First-principles data

Task: estimate the LAK + Landauer transport result for the Ta-terminated rock-salt TaN(111) / bcc Mo(110) junction (listed from the bottom up, matched at 5:6 surface cells, strained by up to 0.7%, each crystal's close-packed rows turned from the last one's by 19°) (remark: the same calculation in r2SCAN missed its lab check on sharp joins of pure metals; an idealized interface).
Answer: ASR (area-specific resistance) 1.52 fΩ m², average reflected fraction of electrons incident from the lower TaN crystal 73.7 %, mean reflection coefficient for electrons arriving from the top Mo layer 60.4 % and Landauer conductance per unit area 0.4420 ×10¹⁵ S/m²

Task: estimate the LAK + Landauer transport result for the (111)[1-10] symmetric tilt grain boundary in C11b WSi2 (remark: the same calculation in r2SCAN missed its lab check on pure metals' clean boundaries; sensitive to the cell, as the crystal has few channels).
Answer: ASR (area-specific resistance) 8.01 fΩ m², electron reflection coefficient R (mean) 52.0 % and Landauer conductance per unit area 0.06492 ×10¹⁵ S/m²

Task: estimate the LAK + Landauer transport result for the Σ13 (510)[001] symmetric tilt grain boundary in CsCl-type IrAl (remark: the same calculation in r2SCAN missed its lab check on pure metals' clean boundaries; the boundary changed form in its last relaxation).
Answer: ASR (area-specific resistance) 8.60 fΩ m², electron reflection coefficient R (mean) 71.2 % and Landauer conductance per unit area 0.08284 ×10¹⁵ S/m²

Task: estimate the r²SCAN + Landauer transport result for the hcp/bcc Ru(0001)/Mo(110) heterointerface (bottom-to-top order, 15:14 surface-cell match, maximum strain 1.4%, 11° twist between close-packed rows of successive crystals) (remark: this method missed its lab check; an idealized interface).
Answer: ASR (area-specific resistance) 0.821 fΩ m², electron reflection coefficient R (mean), bottom Ru side incidence 61.2 %, mean reflection coefficient for electrons arriving from the top Mo layer 45.1 % and Landauer conductance per unit area 0.6473 ×10¹⁵ S/m²

Task: estimate the LAK + Landauer transport result for the Σ11 (441)/(-2-25)[1-10] asymmetric tilt grain boundary in fcc Al (remark: the same calculation in r2SCAN missed its lab check; a lower structure may exist).
Answer: ASR (area-specific resistance) 0.436 fΩ m², average reflection probability R for electrons incident from the (441) grain 36.2 %, average reflection probability R for electrons incident from the (2̄2̄5) grain 38.7 % and Landauer conductance per unit area 0.8580 ×10¹⁵ S/m²

Task: estimate the LAK + Landauer transport result for the Σ13 (111) twist grain boundary in fcc Ir (remark: the same calculation in r2SCAN missed its lab check).
Answer: ASR (area-specific resistance) 0.439 fΩ m², electron reflection coefficient R (mean) 44.9 % and Landauer conductance per unit area 1.023 ×10¹⁵ S/m²

Task: estimate the LDA + Landauer transport result for the fcc Rh(111) / 3.6 F atoms per nm² / fcc Rh(111) junction (listed from the bottom up, close-packed rows parallel, the two leads aligned) (remark: the same calculation in r2SCAN missed its lab check on sharp joins of pure metals; an idealized interface; its magnetic state is unsure).
Answer: ASR (area-specific resistance) 0.166 fΩ m², electron reflection coefficient R (mean) 26.5 % and Landauer conductance per unit area 1.595 ×10¹⁵ S/m²

Q: What does r²SCAN + Landauer transport give for the (775̄)/(1̄ 1̄ 11) asymmetric tilt interface between two fcc Au grains in the Σ3 misorientation about [11̄0] (remark: this method missed its lab check)?
A: The ASR (area-specific resistance) is 0.212 fΩ m², the average reflection probability R for electrons incident from the (775̄) grain is 14.6 %, the average reflection probability R for electrons incident from the (1̄ 1̄ 11) grain is 16.4 % and the Landauer conductance per unit area is 0.7297 ×10¹⁵ S/m².

Q: What does LAK + Landauer transport give for the (11-24) twin boundary in WC-type WC (remark: the same calculation in r2SCAN missed its lab check on pure metals' clean boundaries; a lower structure may exist)?
A: The ASR (area-specific resistance) is 9.66 fΩ m², the electron reflection coefficient R (mean) is 66.3 % and the Landauer conductance per unit area is 0.06861 ×10¹⁵ S/m².

Q: What does LAK + Landauer transport give for the (213̄1) twin-matrix interface in HCP ruthenium (remark: the same calculation in r2SCAN missed its lab check)?
A: The ASR (area-specific resistance) is 0.779 fΩ m², the electron reflection coefficient R (mean) is 54.2 % and the Landauer conductance per unit area is 0.6955 ×10¹⁵ S/m².

Task: estimate the PBEsol+SOC + Landauer transport result for the bcc Mo(110) / B20 PtAl(001) junction (listed from the bottom up, matched at 20:6 surface cells, strained by up to 1%, each crystal's close-packed rows turned from the last one's by 6°) (remark: the same calculation in r2SCAN missed its lab check on sharp joins of pure metals; an idealized interface; sensitive to the cell, as the crystal has few channels).
Answer: ASR (area-specific resistance) 7.25 fΩ m², electron reflection coefficient R (mean), bottom Mo side incidence 91.7 %, mean interface reflection probability for electrons from the upper PtAl 47.8 % and Landauer conductance per unit area 0.09627 ×10¹⁵ S/m²

Q: What does r²SCAN + Landauer transport give for the (103) TB in C54 TiSi₂ (a-axis shortest, c-axis longest) (remark: this method missed its lab check on pure metals' clean boundaries)?
A: The ASR (area-specific resistance) is 1.14 fΩ m², the electron reflection coefficient R (mean) is 40.0 % and the Landauer conductance per unit area is 0.3522 ×10¹⁵ S/m².

Task: estimate the PBEsol+SOC + Landauer transport result for bcc-W(110)/rs-TiN(111)/bcc-W(110) with an N-terminated, 3-atomic-layer TiN film (layers bottom-up, 10:9:10 surface cells, max. strain 1.3%, close-packed directions parallel) (remark: the same calculation in r2SCAN missed its lab check on sharp joins of pure metals; an idealized interface).
Answer: ASR (area-specific resistance) 3.14 fΩ m², electron reflection coefficient R (mean) 70.2 % and Landauer conductance per unit area 0.2233 ×10¹⁵ S/m²

Task: estimate the PBEsol + Landauer transport result for the Σ43 (335)[1-10] symmetric tilt grain boundary in bcc W (remark: the same calculation in r2SCAN missed its lab check).
Answer: ASR (area-specific resistance) 1.01 fΩ m², electron reflection coefficient R (mean) 48.2 % and Landauer conductance per unit area 0.4762 ×10¹⁵ S/m²

Task: estimate the LDA + Landauer transport result for the D022 Al3Ti(112) / 7.3 O atoms per nm² / D022 Al3Ti(112) junction (stack given from the bottom upwards, close-packed rows parallel, two leads in alignment) (remark: the same calculation in r2SCAN missed its lab check on sharp joins of pure metals; an idealized interface; its magnetic state is unsure; a lower structure may exist).
Answer: ASR (area-specific resistance) 1.74 fΩ m², electron reflection coefficient R (mean) 47.2 % and Landauer conductance per unit area 0.2706 ×10¹⁵ S/m²

Q: What does LAK + Landauer transport give for the fcc Cu(111)/Cu(111) interface with 12 × 10¹⁴ Si atoms/cm² between the two sides (from the lower lead upward, close-packed rows aligned, the leads mutually twinned) (remark: the same calculation in r2SCAN missed its lab check on sharp joins of pure metals; an idealized interface; a lower structure may exist)?
A: The ASR (area-specific resistance) is 0.439 fΩ m², the electron reflection coefficient R (mean) is 32.9 % and the Landauer conductance per unit area is 0.7499 ×10¹⁵ S/m².

Task: estimate the LAK + Landauer transport result for the Σ5 (310)[001] symmetric tilt grain boundary in fluorite NiSi2 (remark: the same calculation in r2SCAN missed its lab check on pure metals' clean boundaries).
Answer: ASR (area-specific resistance) 4.40 fΩ m², electron reflection coefficient R (mean) 69.0 % and Landauer conductance per unit area 0.1570 ×10¹⁵ S/m²

Task: estimate the LDA + Landauer transport result for the hcp Ti(0001) / Si-terminated fluorite CoSi2(111) junction (bottom-to-top order, 12:7 surface-cell match, maximum strain 1.1%, 11° twist between close-packed rows of successive crystals) (remark: the same calculation in r2SCAN missed its lab check on sharp joins of pure metals; an idealized interface; may not be converged; its magnetic state is unsure).
Answer: ASR (area-specific resistance) 2.63 fΩ m², electron reflection coefficient R (mean), bottom Ti side incidence 64.9 %, mean interface reflection probability for electrons from the upper CoSi₂ 69.0 % and Landauer conductance per unit area 0.2544 ×10¹⁵ S/m²

Task: estimate the r²SCAN + Landauer transport result for the Σ11 (113)[1-10] symmetric tilt grain boundary in rock-salt TiN (remark: this method missed its lab check on pure metals' clean boundaries; may not be converged).
Answer: ASR (area-specific resistance) 2.25 fΩ m², electron reflection coefficient R (mean) 73.6 % and Landauer conductance per unit area 0.3272 ×10¹⁵ S/m²

Task: estimate the PBEsol+SOC + Landauer transport result for the Σ57 (774)[1-10] symmetric tilt grain boundary in bcc Ta (remark: the same calculation in r2SCAN missed its lab check).
Answer: ASR (area-specific resistance) 0.633 fΩ m², electron reflection coefficient R (mean) 52.6 % and Landauer conductance per unit area 0.8310 ×10¹⁵ S/m²

Task: estimate the PBEsol + Landauer transport result for the asymmetric 21.8° grain boundary (1 -5 3)/(1 -17 5) (Σ21) in bcc Mo (remark: the same calculation in r2SCAN missed its lab check; may not be converged).
Answer: ASR (area-specific resistance) 0.808 fΩ m², average reflection probability R for electrons incident from the (1 5̄ 3) grain 49.8 %, average reflection probability R for electrons incident from the (1 1̄7 5) grain 51.0 % and Landauer conductance per unit area 0.6233 ×10¹⁵ S/m²

Q: What does r²SCAN + Landauer transport give for the Pd3Si-terminated Fe2P-type Pd2Si(0001) / 7 atomic planes of N-terminated rock-salt TiN(111) / Pd3Si-terminated Fe2P-type Pd2Si(0001) junction (listed from the bottom up, matched at 3:13:3 surface cells, strained by up to 2.6%, each crystal's close-packed rows turned from the last one's by 7° then 7°, the two leads twinned) (remark: this method missed its lab check on sharp joins of pure metals; an idealized interface)?
A: The ASR (area-specific resistance) is 7.21 fΩ m², the electron reflection coefficient R (mean) is 77.8 % and the Landauer conductance per unit area is 0.1080 ×10¹⁵ S/m².

Q: What does r²SCAN + Landauer transport give for the Σ9 (221)[1-10] symmetric tilt grain boundary in CsCl-type NiAl (remark: this method missed its lab check on pure metals' clean boundaries; a lower structure may exist)?
A: The ASR (area-specific resistance) is 1.11 fΩ m², the electron reflection coefficient R (mean) is 54.2 % and the Landauer conductance per unit area is 0.4860 ×10¹⁵ S/m².

Q: What does LAK + Landauer transport give for the fcc Rh(111)/Al(111) bimetal junction with fcc Al (bottom-up layer order, up to 2.6% applied strain, close-packed rows parallel) (remark: the same calculation in r2SCAN missed its lab check; an idealized interface)?
A: The ASR (area-specific resistance) is 0.655 fΩ m², the electron reflection coefficient R (mean), bottom Rh side incidence is 62.7 %, the mean reflection coefficient for electrons arriving from the top Al layer is 43.9 % and the Landauer conductance per unit area is 0.8141 ×10¹⁵ S/m².